Calculated properties

compound, symmetry, theory, result
cubic Y6ScTe8, Fm-3m, r2SCAN+rVV10, unscreened free-carrier plasma energy ħω_p 3.86 eV; lowest plasmon energy 15.92 eV; absorptance averaged over the solar spectrum in the opaque limit 58 %; light transmittance τv of a 10 nm layer 76 %; interband ε2 averaged over 800–2500 nm 4.3
orthorhombic KAsO2, Pbcm, GW (G0W0@r2SCAN), calculated smallest direct gap 6.48 eV; spectral weight of the quasiparticle peak at the VBM 0.78; spectral weight of the quasiparticle peak at the CBM 0.82; calculated band-gap energy (incl. SOC) 6.42 eV; calculated spin-orbit-corrected direct band-gap energy 6.48 eV
monoclinic GdInI6, C2, r2SCAN+rVV10, m*h (6° off [101]) 0.69 m₀; m*h (6° off [10−1]) 2.4 m₀; hole effective mass along b 4.3 m₀
monoclinic C5H7Cl3N2O, P2_1/c, r2SCAN + spin-orbit coupling, SOC-induced valence-band spin splitting 0.00 meV; VB spin-splitting coefficient α 0.00 eV Å; spin splitting ΔCB 0.00 meV; linear spin-splitting coefficient of the conduction band 0.00 eV Å